Calculated properties

formula  case  theory  remark  result
Si at the Σ7(321)[-111] symmetric tilt GB in bcc W  substituting for W, 1.06 solute atoms per nm²  r2SCAN  -  shortest Si-W distance 2.52 Å; Bader charge of the Si solute -0.49 e; expansion normal to the boundary, relative to the clean one -0.05 Å
aqueous SiF3-SiH2BH3⁻  before any attack on the bond shown by the dash  B3LYP-D4/C-PCM  continuum solvation is poor at so high a charge  Si-Si distance (bond to the leaving group) 2.332 Å
zinc-blende BN  Fe on the B site, neutral, 5 unpaired electrons  PBEsol (partly with r²SCAN force constants) + T-matrix  not checked against measurements; leaves out scattering by the defect's spin or reorientation  lowest resonant phonon-scattering frequency (sharp or broad, from the scattering phase shifts) 7.1 THz
clean m-HfO2(-111)  Cl atom (bonded to Si; one of 3 alike) of intact adsorbed Si2Cl6, coverage 0.76 per nm²  PBEsol ΔSCF on r²SCAN+rVV10 geometries  not checked against measurements; at best metastable, as a reacted form is lower  core-level Cl 2p3/2 binding-energy shift (relative to Cl bonded to Si in gaseous Si2Cl6) -1.69 eV
Mo impurity at the Σ27 (115)/[1-10] symmetric tilt grain boundary in fcc Cu  substituting for Cu, 3.01 solute atoms per nm²  r²SCAN + Landauer transport  this method missed its lab check on pure metals' clean boundaries; may depend on the cell's size; may not be converged  specific resistance added to the clean boundary's 0.396 fΩ m²; specific resistance 0.517 fΩ m²; mean electron reflection probability 36.9 %; Landauer conductance per area 0.7129 ×10¹⁵ S/m²
α-cristobalite SiO2(101) with 4.9 single silanols per nm²  reaction O-H* + ZrCp(NMe2)3 → O-Zr(NMe2)3* + CpH (first ligand exchange), 1.63 nm² cell  r²SCAN+rVV10  not checked against measurements; other bonds change too  reaction energy (from the separated reactants to the separated products) -2.02 eV; reaction energy (from the separated reactants to the adsorbed products, before desorption) -1.51 eV
Sn at the Σ3 (112)[1-10] symmetric tilt grain boundary in fcc Rh  substituting for Rh, 5.65 solute atoms per nm²  r²SCAN + Landauer transport  this method missed its lab check on pure metals' clean boundaries; may not be converged  specific resistance added to the clean boundary's 0.306 fΩ m²; specific resistance 0.673 fΩ m²; mean electron reflection probability 60.9 %; Landauer conductance per area 0.9048 ×10¹⁵ S/m²
amorphous indium-gallium oxide (2:1 In:Ga)  O atom (bonded to 3 In and 1 Ga; 3.41 Å from the defect) at an O vacancy (charge +2; the missing O was bonded to 4 In; nearest metals In at 2.3 Å, In at 2.3 Å, In at 2.5 Å, In at 2.7 Å and Ga at 3.8 Å)  r2SCAN  such values missed their lab check; a learned potential made the glass  quadrupole coupling C_Q of ¹⁷O -1.58 MHz; field-gradient asymmetry η 0.59